DFT results

crystal	symmetry	theory	result	measured
Ca1 Cl4 Cs2	I4/mmm, No. 139	r2SCAN+rVV10	net moment 0.0 μB per atom	-
Al1 Ca3 Sb3	Pnma, No. 62	G0W0 from r2SCAN (with r2SCAN's spin-orbit coupling added)	calculated least direct gap by G0W0 with spin-orbit coupling 0.93 eV; calculated excess of the least direct gap over the band gap by G0W0 with spin-orbit coupling 0.00 eV	-
Mg3 Ni1 O4	Pm3̄m, No. 221	r2SCANh	calculated least direct gap 4.71 eV; density 4.45 g/cm³; energy above competing phases -7 meV/atom	-
Ho2 Ir3 Ru1(101̄0) surface	P6₃/mmc, No. 194	r²SCAN	work function 3.4 eV	-
B2 Ge1 O8 Sm2	Pbcn, No. 60	r²SCAN	density 6.13 g/cm³; energy above competing phases -14 meV/atom	-
Fe1 N1 Na1	P6₃mc, No. 186	r²SCAN	volume 14 Å³ per atom	-
O18 Ti11(101) surface	P1, No. 1	r²SCAN	surface energy 1.2 J/m²	-
rhombohedral Al4C3	R-3m	QSGW with the vertex	band gap by QSGW with the vertex 2.64 eV; least direct gap by QSGW with the vertex 3.34 eV	band gap 3.0 eV (approximate value)